Crystal  Space group  Case  Method  Remark  Result
AlB$_3$GaN$_5$  #160  pressure: 10 GPa  PBEsol  -  computed band gap 2.10 eV
AlCuIrZr  #216  -  HSE12s  -  bulk modulus 178 GPa
Zn3Ge5  R-3m  -  MACE-MPA-0 (machine-learned potential)  doubtful: it relaxed to a cell whose proportions differ from the given one's by over 8%; without LO-TO splitting  top optical phonon 159 cm⁻¹
In$_2$La  #227  -  PET-OMat-S (machine-learned potential)  -  energy of formation -0.52 eV per atom
ScAuGe  F-43m  +1.6% uniaxial strain along [111], other dimensions held  GW (G0W0 from HSE06)  -  computed band gap 0.40 eV
CaCuPtSi2  I-4m2  +2.4% biaxial strain in the (001) plane, other dimensions held  HSEsol  -  lowest optical phonon at the zone centre (negative if imaginary) 76.09 cm⁻¹
AlB2N3  I-4m2  -  PBEsol on HSE06 bands + spin-orbit coupling  -  electron mobility at 300 K (mean over directions) 578.5 cm²/(V s); electron mobility at 300 K (in the basal plane) 535.3 cm²/(V s); electron mobility at 300 K (along c) 664.7 cm²/(V s); hole mobility at 300 K (mean over directions) 88.21 cm²/(V s); hole mobility at 300 K (in the basal plane) 95.24 cm²/(V s); hole mobility at 300 K (along c) 74.17 cm²/(V s)
MgCN2  R-3m  -1% biaxial strain in the (11-20) plane  mBEEF  -  energy relative to the unstrained cell 2.451 meV/atom; mean in-plane stress, positive in tension -3.145 GPa
Cl$_4$F$_2$K$_2$Si  #12  -  PBEsol  -  energy of formation -2.13 eV per atom
Ag$_2$BLi$_6$  #225  -  PET-MAD-S 1.6 (machine-learned potential)  -  lowest optical phonon at the zone centre (negative if imaginary) 38.20 cm⁻¹
ordered Cd$_{0.5}$Hg$_{0.5}$S  #115  pressure: 4 GPa  optB88-vdW  without LO-TO splitting  top optical phonon 302 cm⁻¹
O$_2$PbSr  #59  -  PBEsol  -  mean electronic relative permittivity 5.221; long-wavelength refractive index (mean over directions) 2.285